First-principles data

| Compound | Space group | System | Method | Remark | Result | observed |
|---|---|---|---|---|---|---|
| cubic Zr3InC | Pm-3m | (111) facet | r²SCAN | - | vacuum work function 4.40 eV | - |
| cryolite-type Na3InF6 | - | (10-2) facet | r2SCAN+rVV10 | about 1.1 eV more on a face of like energy | electron affinity (semilocal DFT) 2.00 eV; ionization potential (semilocal DFT) 8.20 eV | - |
| monoclinic Ag2Ga2TeS3 | C2 | - | HSE06 | - | computed band gap 1.91 eV | - |
| nordenskiöldine (CaSn(BO3)2) | - | V_O | r2SCAN, against HSE06's band edges | - | donor depth below Ec 2.76 eV; min(ET − EV, EC − ET) for the deepest defect level 2.76 eV | - |
| monoclinic HfNb5B6 | C2/m | - | r²SCAN | - | computed band gap 0.00 eV | - |
| tetragonal YFe2Si2 | I4/mmm | - | r²SCAN | - | theoretical density 5.47 g/cm³; energy above the convex hull of competing phases -33 meV atom⁻¹; atomization energy per atom 5.14 eV atom⁻¹; density of states at the Fermi energy 0.27 per eV per atom | - |
| Sm3SbO7 | Cmcm | - | r²SCAN | - | static relative permittivity 34.2 | - |
| Fe3Pd8 | C2/m | (112) surface | r²SCAN | - | vacuum work function 4.65 eV | - |
| beta-ZrI2 | - | - | r2SCAN+rVV10 | - | E_form -1.04 eV atom⁻¹ | ZrI2 (phase not stated): formation enthalpy -259 kJ/mol (298 K) |
| monoclinic Cu16Cd7SnSi8Se24S8 | Cm | (111) facet | r²SCAN | - | surface energy 0.41 J m⁻² | - |
| monoclinic ZrNbSe4 | P2/m | - | rev-vdW-DF2 | - | total magnetic moment per atom 0.00 μB/atom | - |
| orthorhombic YTeF | Cmcm | (021) facet | r²SCAN | - | surface energy 0.41 J m⁻² | - |
| cubic La3Bi3O11 | Pn-3 | - | HSE06 | - | E_form -1.98 eV atom⁻¹ | - |
| Sn3GeO8 | Immm | - | r²SCAN | - | average volume per atom 11.4 A^3/atom | - |
| triclinic Cu3ZnV4O14 | P1 | - | r2SCAN+U | - | largest atomic magnetic moment 0.67 μ_B; magnetisation μ0M 0.04 T; min(E_non-FM) − EFM -10 meV per magnetic atom | - |
| orthorhombic Ti2Ge3 | Cmce | (101) facet | r²SCAN | - | r2SCAN E_ads(H2, molecular) -0.37 eV | - |